First-principles data

reaction TiF* → Ti* + F* on Si/Ti-terminated C54-TiSi2(131) (axes a < b < c) by harmonic transition-state theory on r²SCAN+rVV10//rev-vdW-DF2 (remark: the same calculation in rev-vdW-DF2 missed its lab check on barriers) => base-10 logarithm of the forward reaction rate constant in s⁻¹ at 200 °C -1.5, base-10 logarithm of the forward reaction rate constant in s⁻¹ at 300 °C 1.1, base-10 logarithm of the forward reaction rate constant in s⁻¹ at 400 °C 2.9, log10(k_rev/s⁻¹) at 300 °C, per site at unit coverages 6.5
clean Si0.25Ge0.75(001)-2×1, band of the symmetric Si-H stretch of SiH2 bonded to two Si (one mode per cell) at the reacting site after the step Si2H6(g) → Si2H5* + H* (at the two atoms of one dimer (bare Si and bare Si)), 2.5 nm² cell by r²SCAN+rVV10 (remark: the product may have lower forms) => mean bond distance of the stretching bonds 1.489 Å, interatomic force constant along the bond axis, from the Cartesian Hessian 16.3 eV/Å²
amorphous WO3 with 4.1 OH per nm² (a model of tungsten's native oxide), bis(cyclopentadienyl)dimethylhafnium adsorbed, 1.46 nm² cell by transition-state theory on HSE06-D3(BJ)//r²SCAN+rVV10 (remark: not checked against measurements; one patch of a glass that a learned potential made) => Arrhenius activation energy of molecular desorption at 250 °C 0.75 eV, decadic logarithm of the molecular desorption rate constant in s⁻¹ at 150 °C 8.8, decadic logarithm of the molecular desorption rate constant in s⁻¹ at 250 °C 10.6, decadic logarithm of the molecular desorption rate constant in s⁻¹ at 350 °C 11.7, decadic logarithm of the molecular desorption rate constant in s⁻¹ at 450 °C 12.5
W(110) (clean surface), HfCl4 adsorbed on a full inhibitor layer of 2,2,6,6-tetramethyl-3,5-heptanedione (enol) (bound by Hthd → C11H19O2* + ½ H2; 1.3 per nm²), less one molecule per cell,, 1.48 nm² cell by rev-vdW-DF2//r²SCAN+rVV10 (remark: not checked against measurements) => adsorption energy for molecular (undissociated) adsorption, negative if favorable -2.91 eV